Computed values

formula & space group & system & theory & formation enthalpy [eV] \\
\hline
ZrPtGa & P-62c, hexagonal & point defect V_Zr⁰, Zr-rich & r2SCAN & 3.70 \\
Cs4SnO4 & P21/c, monoclinic & point defect V_O⁰, site 4e at 0.08 0.23 0.98, O-rich & r2SCAN+rVV10 & 3.39 \\
ScCu4In & F-43m, cubic & point defect V_Cu⁰, Cu-rich & r2SCAN & 1.31 \\
Mg2TiIr5B2 & P4/mbm, tetragonal & point defect V_Ti⁰, Ti-rich & r2SCAN & 4.21 \\